DFT results

Formula; Space group; Case; Functional; Remark; Result
triclinic BiAs2S4; #1; substitutional Te on the As site (Te_{As}) (site 4 of 4), 1/8 substitution; r²SCAN+D3(BJ)-ATM; -; "cell spin magnetic moment 1 Bohr magnetons; maximum atom-resolved spin moment 0.248 Bohr magnetons"
CrF5; Pbcm; Mn substituting for Cr, 1 in 4; rVV10; -; "cell spin magnetic moment 5 Bohr magnetons; maximum atom-resolved spin moment 1.846 Bohr magnetons"
tetragonal LuSi2NbO8; #82; neutral Si vacancy (V_{Si}) (site 2 of 2), 48-atom supercell; r²SCAN+rVV10; -; "cell spin magnetic moment 4 Bohr magnetons; maximum atom-resolved spin moment 0.746 Bohr magnetons"
zinc metasilicate ilmenite; -; substitutional Cd on the Si site (Cd_{Si}), 1/14 substitution; LDA; -; "cell spin magnetic moment 1.999 Bohr magnetons; maximum atom-resolved spin moment 0.211 Bohr magnetons"
orthorhombic WUB4; #65; neutral U vacancy (V_{U}), 24-atom supercell; PBEsol; doubtful; cell spin magnetic moment 1.64 Bohr magnetons
tetragonal LuGe2TaO8; #82; neutral Ge vacancy (V_{Ge}) (site 2 of 2), 24-atom supercell; LDA; -; "cell spin magnetic moment 4 Bohr magnetons; maximum atom-resolved spin moment 0.430 Bohr magnetons"
trigonal Al11Co; #164; neutral antisite Al on the Co sublattice (Al_{Co}), 48-atom supercell; PBEsol+SOC; doubtful; cell spin magnetic moment 0.807 Bohr magnetons
rhombohedral calcium hexafluoroplatinate; #148; substitutional Al on the Pt site (Al_{Pt}), 1/4 substitution; r2SCAN; doubtful; cell spin magnetic moment 1 Bohr magnetons
rhombohedral KB2SbO6; #148; substitutional Mo on the Sb site (Mo_{Sb}), 1/4 substitution; PBEsol; -; "cell spin magnetic moment 1 Bohr magnetons; maximum atom-resolved spin moment 0.574 Bohr magnetons"
hexagonal LiKS; #194; substitutional Br on the S site (Br_{S}), 1/8 substitution; r2SCAN; doubtful; "cell spin magnetic moment 0.110 Bohr magnetons; maximum atom-resolved spin moment 0.004 Bohr magnetons"
monoclinic CrCaF5; #12; substitutional Fe on the Cr site (Fe_{Cr}) (site 1 of 2), 1/4 substitution; r2SCAN; -; "cell spin magnetic moment 1.999 Bohr magnetons; maximum atom-resolved spin moment 4.275 Bohr magnetons"
rhombohedral Ba2PI; #166; neutral Ba vacancy (V_{Ba}), 28-atom supercell; PBEsol+D3; -; "cell spin magnetic moment 2 Bohr magnetons; maximum atom-resolved spin moment 0.175 Bohr magnetons"
trigonal ordered Cs0.5Rb0.5CdP; #164; substitutional Ge on the P site (Ge_{P}), 1/8 substitution; r2SCAN; doubtful: the moment doesn't fit the electron count, so bands are partly filled on this k-mesh; "cell spin magnetic moment 0.556 Bohr magnetons; maximum atom-resolved spin moment 0.172 Bohr magnetons"
KB3H8; P21/m; Zn substituting for B (4-fold site), 16.7% Zn; PBEsol+D3(BJ); -; "cell spin magnetic moment 1 Bohr magnetons; maximum atom-resolved spin moment 0.129 Bohr magnetons"
FrCu3S2; P-3m1; neutral Cu interstitial, 36-atom cell; r²SCAN+D3(BJ)-ATM; -; "cell spin magnetic moment 1 Bohr magnetons; maximum atom-resolved spin moment 0.152 Bohr magnetons"
monoclinic BiLaO4; #14; substitutional Hf on the Bi site (Hf_{Bi}), 1/4 substitution; optB88-vdW; -; "cell spin magnetic moment 0.974 Bohr magnetons; maximum atom-resolved spin moment 0.129 Bohr magnetons"
triclinic CaGe2O5; -; substitutional C on the O site (C_{O}) (site 4 of 5), doped with 10% carbon; BLYP; -; "cell spin magnetic moment 2 Bohr magnetons; maximum atom-resolved spin moment 0.822 Bohr magnetons"
tetragonal ScGe2TaO8; #82; substitutional W on the Ta site (W_{Ta}), 1/4 substitution; PBEsol; -; "cell spin magnetic moment 1 Bohr magnetons; maximum atom-resolved spin moment 0.543 Bohr magnetons"
rhombohedral Al3Ga4N7; #160; substitutional C on the N site (C_{N}) (site 7 of 7), doped with 4.76% carbon; r2SCAN; doubtful; "cell spin magnetic moment 0.120 Bohr magnetons; maximum atom-resolved spin moment 0.032 Bohr magnetons"
monoclinic RuK2F2Cl4; #12; neutral H interstitial (H_{i}), 36-atom supercell; r2SCAN; -; "cell spin magnetic moment 9 Bohr magnetons; maximum atom-resolved spin moment 1.340 Bohr magnetons"
tetragonal Ni2MgO4; #141; substitutional Ca on the Mg site (Ca_{Mg}), 1/4 substitution; r²SCAN+rVV10; -; "cell spin magnetic moment 8 Bohr magnetons; maximum atom-resolved spin moment 0.896 Bohr magnetons"
monoclinic ordered BiSbSe0.5Te2.5; #12; substitutional Mn on the Bi site (Mn_{Bi}), 1/6 substitution; N12; -; "cell spin magnetic moment 3.982 Bohr magnetons; maximum atom-resolved spin moment 3.822 Bohr magnetons"
hexagonal magnesium boron nitride; -; substitutional As on the Mg site (As_{Mg}) (4-fold site), 1/18 substitution; r²SCAN+rVV10; doubtful: the moment doesn't fit the electron count, so bands are partly filled on this k-mesh; "cell spin magnetic moment 0.875 Bohr magnetons; maximum atom-resolved spin moment 0.156 Bohr magnetons"
tetragonal Sc2Sr3O5Te; #123; substitutional P on the O site (P_{O}) (4-fold site), doped with 5% phosphorus; r2SCAN; -; "cell spin magnetic moment 1 Bohr magnetons; maximum atom-resolved spin moment 0.228 Bohr magnetons"